DFT results

Task: estimate the DFT-r2SCAN result for Zn4SSeTe2 [Pmm2].
Answer: E_form -0.38 eV atom⁻¹

Q: What does DFT (LDA) give for NiGaAl [F-43m]?
A: The E_form is -0.44 eV atom⁻¹.

Q: What does DFT (LDA) give for Au2RhZn4 [I4/mmm] (remark: doubtful: it includes the strain energy of another functional's geometry)?
A: The E_form is -0.27 eV atom⁻¹.

Q: What does rev-vdW-DF2 give for Hf3As4 [I-43d] (remark: doubtful: it includes the strain energy of another functional's geometry)?
A: The E_form is -0.82 eV atom⁻¹.